- NiGeF4 (C2/c, no. 15), pressure: 3 GPa: PBEsol+DMFT maximum dynamically screened moment of a d shell in the paramagnetic state 1.932 Bohr magnetons, largest instantaneous d-shell moment m_inst 1.949 Bohr magnetons
- MnFe5Pt2 (Pmmm, no. 47): PBEsol+DMFT maximum dynamically screened moment of a d shell in the paramagnetic state 3.660 Bohr magnetons, largest instantaneous d-shell moment m_inst 3.806 Bohr magnetons
- MnCo (Cmmm): PBEsol+DMFT (remark: not the ground state) maximum dynamically screened moment of a d shell in the paramagnetic state 1.383 Bohr magnetons, largest instantaneous d-shell moment m_inst 2.440 Bohr magnetons, mass enhancement factor 2.326
- Nb12MoW3 (I4/mmm): PBEsol+DMFT maximum dynamically screened moment of a d shell in the paramagnetic state 0.123 Bohr magnetons, largest instantaneous d-shell moment m_inst 1.766 Bohr magnetons, mass enhancement factor 1.092
- Fe4CoMn3 (P4/mmm): PBEsol+DMFT maximum dynamically screened moment of a d shell in the paramagnetic state 0.839 Bohr magnetons, largest instantaneous d-shell moment m_inst 2.172 Bohr magnetons, mass enhancement factor 1.936
- wolframite-type NiMoO4 (P2/c, no. 13), pressure: 10 GPa: PBEsol+DMFT maximum dynamically screened moment of a d shell in the paramagnetic state 1.804 Bohr magnetons, largest instantaneous d-shell moment m_inst 1.865 Bohr magnetons
- CoAl6Ge2 (P-6, no. 174), uniaxially strained by -3% along [11-20]: PBEsol+DMFT maximum dynamically screened moment of a d shell in the paramagnetic state 0.066 Bohr magnetons, largest instantaneous d-shell moment m_inst 1.304 Bohr magnetons, mass enhancement factor 1.061
- PbRu2S6 (P-31m, no. 162), pressure: 2 GPa: PBEsol+DMFT maximum dynamically screened moment of a d shell in the paramagnetic state 0.000 Bohr magnetons, largest instantaneous d-shell moment m_inst 1.373 Bohr magnetons
- MoGeO4 (P-421m): PBEsol+DMFT maximum dynamically screened moment of a d shell in the paramagnetic state 1.664 Bohr magnetons, largest instantaneous d-shell moment m_inst 2.137 Bohr magnetons
- Mn2Ni2PdCu (P4/mmm, no. 123): PBEsol+DMFT maximum dynamically screened moment of a d shell in the paramagnetic state 3.802 Bohr magnetons, largest instantaneous d-shell moment m_inst 3.908 Bohr magnetons
- WVTe4 (Cmm2, no. 35): PBEsol+DMFT maximum dynamically screened moment of a d shell in the paramagnetic state 0.514 Bohr magnetons, largest instantaneous d-shell moment m_inst 1.959 Bohr magnetons, mass enhancement factor 1.320
- Hg2CuTi-type Mn2CuSi: PBEsol+DMFT maximum dynamically screened moment of a d shell in the paramagnetic state 2.420 Bohr magnetons, largest instantaneous d-shell moment m_inst 2.900 Bohr magnetons
- PdNi2AuIn2 (Cmmm, no. 65): PBEsol+DMFT maximum dynamically screened moment of a d shell in the paramagnetic state 0.135 Bohr magnetons, largest instantaneous d-shell moment m_inst 0.995 Bohr magnetons, mass enhancement factor 1.423
- VWSi2C4 (P3m1, no. 156), using the NbWSi2C4 cell parameters: PBEsol+DMFT maximum dynamically screened moment of a d shell in the paramagnetic state 0.111 Bohr magnetons, largest instantaneous d-shell moment m_inst 1.688 Bohr magnetons, mass enhancement factor 1.063
- NiVO4 (C2/m, no. 12): PBEsol+DMFT maximum dynamically screened moment of a d shell in the paramagnetic state 0.862 Bohr magnetons, largest instantaneous d-shell moment m_inst 1.448 Bohr magnetons, mass enhancement factor 2.997
- VCu2Ge (I4/mmm, no. 139), uniaxially strained by -2% along [110]: PBEsol+DMFT maximum dynamically screened moment of a d shell in the paramagnetic state 1.062 Bohr magnetons, largest instantaneous d-shell moment m_inst 2.167 Bohr magnetons, mass enhancement factor 1.917
- Fe3Rh4Si (I4/mmm): PBEsol+DMFT maximum dynamically screened moment of a d shell in the paramagnetic state 2.835 Bohr magnetons, largest instantaneous d-shell moment m_inst 2.993 Bohr magnetons
- Co6CuAg (Pmm2, no. 25): PBEsol+DMFT maximum dynamically screened moment of a d shell in the paramagnetic state 1.368 Bohr magnetons, largest instantaneous d-shell moment m_inst 1.780 Bohr magnetons, mass enhancement factor 3.501
- PdF2 (Fm-3m): PBEsol+DMFT maximum dynamically screened moment of a d shell in the paramagnetic state 1.893 Bohr magnetons, largest instantaneous d-shell moment m_inst 1.921 Bohr magnetons
- Y2Ni2In (Immm, no. 71): PBEsol+DMFT maximum dynamically screened moment of a d shell in the paramagnetic state 0.065 Bohr magnetons, largest instantaneous d-shell moment m_inst 1.006 Bohr magnetons, mass enhancement factor 1.208
- Hf3TiPt6 (Amm2): PBEsol+DMFT maximum dynamically screened moment of a d shell in the paramagnetic state 0.118 Bohr magnetons, largest instantaneous d-shell moment m_inst 1.552 Bohr magnetons, mass enhancement factor 1.040
- TiFe4Zn (F-43m): PBEsol+DMFT maximum dynamically screened moment of a d shell in the paramagnetic state 0.922 Bohr magnetons, largest instantaneous d-shell moment m_inst 1.959 Bohr magnetons, mass enhancement factor 2.293
- TiC (P-6m2): PBEsol+DMFT maximum dynamically screened moment of a d shell in the paramagnetic state 0.000 Bohr magnetons, largest instantaneous d-shell moment m_inst 1.509 Bohr magnetons, mass enhancement factor 1.054
- RuNi3Cu2 (P3m1): PBEsol+DMFT maximum dynamically screened moment of a d shell in the paramagnetic state 0.319 Bohr magnetons, largest instantaneous d-shell moment m_inst 1.550 Bohr magnetons, mass enhancement factor 1.959